First-principles data

elpasolite Rb2KBiF6, hole carriers
functional: HSE06 + spin-orbit coupling
thermopower at 300 K for a doping level of 1e+18 cm⁻³: 718 μV K⁻¹
thermopower at 300 K for a doping level of 1e+19 cm⁻³: 520 μV K⁻¹
thermopower at 300 K for a doping level of 1e+20 cm⁻³: 324 μV K⁻¹
thermopower at 300 K for a doping level of 1e+21 cm⁻³: 138 μV K⁻¹

triclinic CaBi6V4O20 (space group P-1), negative charge carriers (e⁻)
functional: r2SCAN + spin-orbit coupling
remark: The electrons are so heavy that they may hop rather than move in bands, which the calculation assumes
thermopower at 300 K for a doping level of 1e+18 cm⁻³: -684 μV K⁻¹
thermopower at 300 K for a doping level of 1e+19 cm⁻³: -486 μV K⁻¹
thermopower at 300 K for a doping level of 1e+20 cm⁻³: -288 μV K⁻¹
thermopower at 300 K for a doping level of 1e+21 cm⁻³: -85 μV K⁻¹

C2H8NNaO6P2 (space group P-1), holes
functional: HSE06 + spin-orbit coupling
thermopower at 300 K for a doping level of 1e+18 cm⁻³: 662 μV K⁻¹
thermopower at 300 K for a doping level of 1e+19 cm⁻³: 463 μV K⁻¹
thermopower at 300 K for a doping level of 1e+20 cm⁻³: 267 μV K⁻¹
thermopower at 300 K for a doping level of 1e+21 cm⁻³: 84 μV K⁻¹

cubic TmRh3C (space group Pm-3m), negative charge carriers (e⁻)
functional: hybrid DFT (HSE06)
thermopower at 300 K for a doping level of 1e+18 cm⁻³: -6 μV K⁻¹
thermopower at 300 K for a doping level of 1e+19 cm⁻³: -6 μV K⁻¹
thermopower at 300 K for a doping level of 1e+20 cm⁻³: -7 μV K⁻¹
thermopower at 300 K for a doping level of 1e+21 cm⁻³: -12 μV K⁻¹

monoclinic ZrSnO4 (space group C2/c), negative charge carriers (e⁻)
functional: r2SCAN + spin-orbit coupling
thermopower at 300 K for a doping level of 1e+18 cm⁻³: -484 μV K⁻¹
thermopower at 300 K for a doping level of 1e+19 cm⁻³: -296 μV K⁻¹
thermopower at 300 K for a doping level of 1e+20 cm⁻³: -160 μV K⁻¹
thermopower at 300 K for a doping level of 1e+21 cm⁻³: -57 μV K⁻¹

monoclinic KAsOF4 (space group P21/c), negative charge carriers (e⁻)
functional: HSE06 + spin-orbit coupling
thermopower at 300 K for a doping level of 1e+18 cm⁻³: -461 μV K⁻¹
thermopower at 300 K for a doping level of 1e+19 cm⁻³: -267 μV K⁻¹
thermopower at 300 K for a doping level of 1e+20 cm⁻³: -104 μV K⁻¹
thermopower at 300 K for a doping level of 1e+21 cm⁻³: -23 μV K⁻¹

tetragonal Hf2Pd2InBi (space group I-42d), hole carriers
functional: r2SCAN + spin-orbit coupling
remark: The undoped crystal's own electrons and holes change the coefficient by 10 μV/K or more up to 10¹⁹ per cm³ at 600 K and up to 10²⁰ at 900 K, and the second set's often at heavier doping and lower temperature too. Those values, of which some even have their sign reversed, hang on the gap, and on giving electrons and holes the same relaxation time. HSE06 gives these bands a gap of 0.46 eV
thermopower at 300 K for a doping level of 1e+18 cm⁻³: 589 μV K⁻¹
thermopower at 300 K for a doping level of 1e+19 cm⁻³: 394 μV K⁻¹
thermopower at 300 K for a doping level of 1e+20 cm⁻³: 201 μV K⁻¹
thermopower at 300 K for a doping level of 1e+21 cm⁻³: 54 μV K⁻¹

monoclinic CdZn2O3 (space group Cc), negative charge carriers (e⁻)
functional: HSE06 + spin-orbit coupling
thermopower at 300 K for a doping level of 1e+18 cm⁻³: -295 μV K⁻¹
thermopower at 300 K for a doping level of 1e+19 cm⁻³: -123 μV K⁻¹
thermopower at 300 K for a doping level of 1e+20 cm⁻³: -33 μV K⁻¹

tetragonal MgGa2GeN4 (space group I-42m), negative charge carriers (e⁻)
functional: HSE06 + spin-orbit coupling
thermopower at 300 K for a doping level of 1e+18 cm⁻³: -301 μV K⁻¹
thermopower at 300 K for a doping level of 1e+19 cm⁻³: -126 μV K⁻¹
thermopower at 300 K for a doping level of 1e+20 cm⁻³: -33 μV K⁻¹

triclinic ordered Zr0.5Ti0.5O2 (space group P1), negative charge carriers (e⁻)
functional: r2SCAN + spin-orbit coupling
remark: The electrons are so heavy that they may hop rather than move in bands, which the calculation assumes
thermopower at 300 K for a doping level of 1e+18 cm⁻³: -727 μV K⁻¹
thermopower at 300 K for a doping level of 1e+19 cm⁻³: -528 μV K⁻¹
thermopower at 300 K for a doping level of 1e+20 cm⁻³: -330 μV K⁻¹
thermopower at 300 K for a doping level of 1e+21 cm⁻³: -127 μV K⁻¹

tetragonal CsCuF4 (space group I4/mcm), negative charge carriers (e⁻)
functional: r2SCAN + spin-orbit coupling
remark: The electrons are so heavy that they may hop rather than move in bands, which the calculation assumes
thermopower at 300 K for a doping level of 1e+18 cm⁻³: -777 μV K⁻¹
thermopower at 300 K for a doping level of 1e+19 cm⁻³: -579 μV K⁻¹
thermopower at 300 K for a doping level of 1e+20 cm⁻³: -381 μV K⁻¹
thermopower at 300 K for a doping level of 1e+21 cm⁻³: -186 μV K⁻¹

struvite-type KMgAsO4·6H2O, hole carriers
functional: HSE06 + spin-orbit coupling
remark: The holes are so heavy that they may hop rather than move in bands, which the calculation assumes
thermopower at 300 K for a doping level of 1e+18 cm⁻³: 826 μV K⁻¹
thermopower at 300 K for a doping level of 1e+19 cm⁻³: 628 μV K⁻¹
thermopower at 300 K for a doping level of 1e+20 cm⁻³: 430 μV K⁻¹
thermopower at 300 K for a doping level of 1e+21 cm⁻³: 234 μV K⁻¹

RbAuI3 (space group C2/m), electrons
functional: r2SCAN + spin-orbit coupling
remark: The undoped crystal's own electrons and holes change the coefficient by 10 μV/K or more up to 10¹⁸ per cm³ at 600 K and up to 10¹⁹ at 900 K, and the second set's often at heavier doping and lower temperature too. Those values hang on the gap, and on giving electrons and holes the same relaxation time. r2SCAN usually makes a gap too narrow. HSE06 gives these bands a gap of 0.79 eV
thermopower at 300 K for a doping level of 1e+18 cm⁻³: -466 μV K⁻¹
thermopower at 300 K for a doping level of 1e+19 cm⁻³: -268 μV K⁻¹
thermopower at 300 K for a doping level of 1e+20 cm⁻³: -82 μV K⁻¹
thermopower at 300 K for a doping level of 1e+21 cm⁻³: -23 μV K⁻¹

triclinic CuScW2O8 (space group P-1), hole carriers
functional: HSE06 + spin-orbit coupling
thermopower at 300 K for a doping level of 1e+18 cm⁻³: 628 μV K⁻¹
thermopower at 300 K for a doping level of 1e+19 cm⁻³: 430 μV K⁻¹
thermopower at 300 K for a doping level of 1e+20 cm⁻³: 240 μV K⁻¹
thermopower at 300 K for a doping level of 1e+21 cm⁻³: 97 μV K⁻¹

monoclinic Ba2SrGa2As4 (space group C2/m), negative charge carriers (e⁻)
functional: r2SCAN + spin-orbit coupling
remark: The undoped crystal's own electrons and holes change the coefficient by 10 μV/K or more up to 10¹⁸ per cm³ at 300 K, up to 10¹⁹ at 600 K and up to 10²⁰ at 900 K, and the second set's often at heavier doping and lower temperature too. Those values hang on the gap, and on giving electrons and holes the same relaxation time. r2SCAN usually makes a gap too narrow. HSE06 gives these bands a gap of 0.44 eV
thermopower at 300 K for a doping level of 1e+18 cm⁻³: -283 μV K⁻¹
thermopower at 300 K for a doping level of 1e+19 cm⁻³: -261 μV K⁻¹
thermopower at 300 K for a doping level of 1e+20 cm⁻³: -109 μV K⁻¹
thermopower at 300 K for a doping level of 1e+21 cm⁻³: -12 μV K⁻¹

monoclinic BaTiV2O8 (space group C2/m), negative charge carriers (e⁻)
functional: HSE06 + spin-orbit coupling
thermopower at 300 K for a doping level of 1e+18 cm⁻³: -544 μV K⁻¹
thermopower at 300 K for a doping level of 1e+19 cm⁻³: -348 μV K⁻¹
thermopower at 300 K for a doping level of 1e+20 cm⁻³: -165 μV K⁻¹
thermopower at 300 K for a doping level of 1e+21 cm⁻³: -32 μV K⁻¹